{"compound": "cobalt (Co)", "space_group": "P63/mmc, hexagonal", "system": "[0001] step on the (10-10) surface, (3-1-20) vicinal slab, no reconstruction, step height 1 layer, terrace width 6.1 Å, short first interlayer spacing on the terrace, lowest-energy step-edge termination (PBEsol), minimum coordination number 7 at Co, mean for Co sites of coordination number 11 within 2.92 Å", "method": "GGA-PBEsol", "displacement u⊥ from the bulk lattice site (normal to the vicinal plane, positive outwards) [Å]": 0.04, "average bond length change relative to bulk [%]": -0.3, "occupied d-band center relative to the Fermi level [eV]": -2.21, "local magnetic moment [μB]": 1.60}